First-principles data

According to DFT-r2SCAN, AlB2N3 in Cm (+2% axial strain in the [001] direction) has an energy relative to the unstrained cell of 2.029 meV/atom and a uniaxial stress, positive in tension of 4.133 GPa.
According to DFT-PBE, In6AgNi5 in Pmmm (+3% shear deformation between [100] and [010]) has a calculated band gap of 0.0 eV.
According to optB88-vdW, clinopyroxene MgGeO3 in C2/c (fixed MgSiO3 cell) has a mean electron mass of 0.36 m_e.
At the WC level, CoAg2Cu in P-6m2 (remark: doubtful: it includes the strain energy of another functional's geometry) shows an energy of formation of 0.3 eV/atom.
According to DFT-PBE, AlTi in P-6m2 (-0.8% biaxial strain parallel to (11-20)) has a volume of 17 Å³/atom.
At the DFT-PBEsol level, Nb5Si3 in P63/mcm (remark: doubtful: the average over energy may be far from the value at the Fermi level itself, and can even change the other way) shows a density of states within about 0.4 eV of the Fermi level of 0.688 states/eV per atom.
At the DFT-PBEsol level, orthorhombic ZnGeN2 in Pna2_1 (ε_biax = +3% in the (001) plane, all other strains zero) (remark: doubtful) shows an energy relative to the unstrained cell of 25.27 meV/atom.
At the r2SCANh level, TiPbLa2O6 in R-3 shows a calculated smallest direct gap of 3.230 eV.
According to DFT-PBE, anatase TiO2 in I4_1/amd has a mean electron mass of 0.60 m_e. Experiment gives TiO2 (I41/amd) an electron mass of 1 m_e (anatase, smallest effective mass, slightly oxygen-deficient).
At the DFT-PBEsol level, NaLaTa2O6 in P4/mmm shows a density of states within about 0.2 eV of the Fermi level of 0.270 states/eV per atom.
At the rigid-ion Morse (force field) level, Sn2SiGeO8 in Immm shows a shear modulus (Hill average) of 129.4 GPa, a Young's modulus (Hill average) of 331.9 GPa, a Poisson's ratio (Hill average) of 0.282, a longitudinal speed of sound in a polycrystal of 8.273 km/s, a transverse speed of sound in a polycrystal of 4.560 km/s and an elastic Debye temperature of 694.0 K.
According to DFT-r2SCAN, CdBaPF in P4/nmm has a mean electron mass of 0.28 m_e.